Calculated properties

When a (001) superlattice of rutile TiO2 and HfO2 (3 and 3 cation planes in turn, stress-free, space group Pm) is calculated with PBEsol (remark: not checked against measurements; functionals give different space groups), the min. optical phonon freq. at Γ (36 atoms/cell, no NAC) is 45 1/cm and the frequency of the hardest optical Γ mode in the 36-atom cell with no LO-TO correction is 808 1/cm.
We ran PBEsol on rutile TiO2 ((001) film clamped to the lattice of IrO2, space group P42/mnm) (remark: not checked against measurements) and found that its min. optical phonon freq. at Γ (24 atoms/cell, no NAC) is 48 1/cm and its frequency of the hardest optical Γ mode in the 24-atom cell with no LO-TO correction is 843 1/cm.